Simulation summary

Task: estimate the r²SCAN with HSE06 band edges result for a platinum substitutional on zinc (Pt_Zn) in zinc(II) oxide (remark: such peaks were too low in GaN).
Answer: photoluminescence peak energy for radiative recombination of a conduction-band electron with the defect in charge state +2 0.84 eV

Q: What does r²SCAN with HSE06 band edges give for a rhodium substitutional (Rh_C) in cubic carbon (Fd-3m) (remark: such peaks were too low in GaN)?
A: The emission maximum assuming radiative hole capture by a center of charge 0 is 2.75 eV.